DFT results

RuRh₂In₂Ga [I4/mmm] by HSE → longitudinal speed of sound in a polycrystal 5.237 km/s, transverse speed of sound in a polycrystal 2.764 km/s, elastic Debye temperature 370.0 K
In₅GaTe₄ [C2/m] by GGA-PBEsol → longitudinal speed of sound in a polycrystal 3.121 km/s, transverse speed of sound in a polycrystal 1.750 km/s, elastic Debye temperature 189.3 K
NbRh₇ [Fm3̄m] by PET-MAD-S 1.6 (machine-learned potential) → longitudinal speed of sound in a polycrystal 5.914 km/s, transverse speed of sound in a polycrystal 3.300 km/s, elastic Debye temperature 453.1 K
Cs₂Na₂Mg₄As₃P [I4mm] by GGA-PBEsol → longitudinal speed of sound in a polycrystal 3.382 km/s, transverse speed of sound in a polycrystal 1.904 km/s, elastic Debye temperature 208.2 K
Cs2KTlF4 [Cm] by GGA-PBEsol → longitudinal speed of sound in a polycrystal 2.329 km/s, transverse speed of sound in a polycrystal 1.151 km/s, elastic Debye temperature 133.0 K
Al₄Sb₃As [P4̄3m] by PET-OMat-S+D3(BJ) (machine-learned potential) → longitudinal speed of sound in a polycrystal 4.879 km/s, transverse speed of sound in a polycrystal 2.703 km/s, elastic Debye temperature 297.2 K
Pt₂NiGa [P4/mmm] by GGA-PBEsol → longitudinal speed of sound in a polycrystal 4.671 km/s, transverse speed of sound in a polycrystal 2.358 km/s, elastic Debye temperature 330.2 K
ZnCd2 [Fm-3m] by HSE → longitudinal speed of sound in a polycrystal 3.020 km/s, transverse speed of sound in a polycrystal 1.400 km/s, elastic Debye temperature 167.1 K
NbNiCuAl [F-43m] by MACE-MPA-0 (machine-learned potential) → longitudinal speed of sound in a polycrystal 5.825 km/s, transverse speed of sound in a polycrystal 2.735 km/s, elastic Debye temperature 382.3 K
AgInGeTe₃S [P1] by r²SCAN → longitudinal speed of sound in a polycrystal 2.880 km/s, transverse speed of sound in a polycrystal 1.569 km/s, elastic Debye temperature 164.0 K
Ga₆P₃SbAs₂ [Cm] by PET-MAD-S 1.6 (machine-learned potential) → longitudinal speed of sound in a polycrystal 5.085 km/s, transverse speed of sound in a polycrystal 2.989 km/s, elastic Debye temperature 349.8 K
Mg₂SnPb₃As₄ [Pm] by r²SCAN → longitudinal speed of sound in a polycrystal 2.975 km/s, transverse speed of sound in a polycrystal 1.657 km/s, elastic Debye temperature 184.6 K